Calculated properties

According to r²SCAN, LiMnVO4 in Cmcm has a shear modulus of 49 GPa and a Young's modulus of 126 GPa.